DFT results

We ran DFT (r2SCAN) on LiTlCl2 (space group Cmcm) (+1.5% biaxial strain in the (010) plane) and found that its volume is 26 Å³ per atom.